Simulation summary

[DFT-HSE06] delafossite PtCoO2: average volume per atom = 10.2 Å³/atom
[DFT-HSE06] Ta2Mn4GeSi (P4/mmm) (remark: doubtful: it relaxed to a cell whose proportions differ from the given one's by over 8%): elastic constant C13 = 66.85 GPa, elastic constant C33 = 241.9 GPa, elastic constant C44 = 68.16 GPa, maximum site-projected spin moment = 3.818 Bohr magnetons, Poisson's ratio (Hill) = 0.276, longitudinal acoustic velocity (polycrystalline average) = 4.574 km s⁻¹
[DFT-PBEsol] RhAu4 (Immm) (remark: without LO-TO splitting): highest-frequency Γ mode without LO–TO splitting = 175 cm-1
[TPSS] GaNbCN (P-6m2) (remark: doubtful: it includes the strain energy of another functional's geometry): E_f = -0.14 eV per atom
[MACE-MPA-0 (machine-learned potential)] MgLa2CoAg (P4/mmm): lowest optical phonon frequency at Γ (imaginary shown as negative) = 35.81 cm-1
[WC+U] LiFeSn2O6 (R3), all spins aligned parallel: magnetic moment per atom = 0.50 μB/atom
[r2SCANh] Cs4Ta3NbO12 (Im-3m): calculated electronic band gap = 2.77 eV
[DFT-HSE06] Li2HgSnS2Se2 (Fmm2): calculated electronic band gap = 1.95 eV
[r2SCAN+SOC] Hf4NbN4 (I4/m): average volume per atom = 12.5 Å³/atom
[r2SCAN+rVV10] CTe2 (Pbcn) (remark: doubtful): orientationally averaged effective hole mass (harmonic average) = 0.364 mₑ
[HSE06+D3(BJ)] NbWMoSe6 (Cm), biaxial ε∥ = -1%, (010) plane: calculated electronic band gap = 0.00 eV
[DFT-HSE06] Sr2FeCuO4 (C2/m): cell length a = 15.37 Å, b-axis lattice constant = 3.639 Å, length of lattice vector c = 8.734 Å, ρ = 4.877 g/cm3, average nearest-neighbour interatomic distance = 1.967 Å, conventional-cell β = 91.29 °